Computed values

We ran PW91 on orthorhombic C1 N3 Ti4 (space group Cmmm) and found that its density of states within about 0.2 eV of the Fermi level is 0.375 states/eV per atom. When tetragonal Ba2 Nb1 O6 Ru1 (space group P4/mmm) is calculated with SCAN, the density of states within about 0.2 eV of the Fermi level is 0.469 states/eV per atom and the largest spin moment on one atom is 0.001 μB.